[RPBE//rev-vdW-DF2] reaction of adsorbed cyclo[CCCH2CH2CCHCHCH2] with adsorbed O to adsorbed cyclo[CCCH2CHCCHCHCH2] and OH on Rh(211) (remark: not checked against measurements): energy of reaction with all species adsorbed separately = -0.15 eV
[optB88-vdW//rev-vdW-DF2] surface reaction Al(C2H5)2I_ads → Al(C2H5)I_ads + C2H5_ads at the Al/Sc-terminated (111) surface of Al3Sc (remark: this method puts whole depositions too far uphill; an adsorbate has partly split): energy of reaction with all species adsorbed separately = 0.13 eV
[RPBE//rev-vdW-DF2] CH2NH(ads) → CHNH(ads) + H(ads) on Al-terminated Al3Ti(110) (remark: not checked against measurements): energy of reaction with all species adsorbed separately = 0.44 eV
[r2SCAN+rVV10//rev-vdW-DF2] the reaction AlH(Cp)* → Al(Cp)* + H* on Al-terminated γ-TiAl(110) (remark: this method puts whole depositions too far uphill; the slab's lower magnetic state isn't used): energy of reaction with all species adsorbed separately = -0.56 eV
[RPBE//rev-vdW-DF2] splitting of adsorbed cyclo[CH(SiCl)CHCHCHCH] into adsorbed Cp and adsorbed SiCl on the Si-terminated (111) facet of CoSi2 (remark: not checked against measurements): energy of reaction with all species adsorbed separately = -0.24 eV
[RPBE//rev-vdW-DF2] AlCl2I(ads) → AlCl2(ads) + I(ads) on Al-terminated Al3Ta(110) (remark: this method puts whole depositions too far uphill): energy of reaction with all species adsorbed separately = 0.22 eV
[ωB97M-V//r2SCAN+rVV10] hydrogen-passivated (2×1) reconstruction of the silicon (001) surface, outside the reaction site, reaction GaCl3(g) → GaCl2* + Cl* (dissociative adsorption) at neighbouring atoms of two dimers in one row (bare Si and bare Si), 2.36 nm² surface cell (remark: not checked against measurements): ΔE_rxn from the separated reactants to the product = -3.35 eV
[RPBE//rev-vdW-DF2] Mo(CH2CHCHCH2)(CH2CHCHCH)* fragmentation step giving Mo(CH2CHCHCH2)* + CH2CHCHCH* on an Mo(110) slab (remark: this method puts whole depositions too far uphill): energy of reaction with all species adsorbed separately = -0.11 eV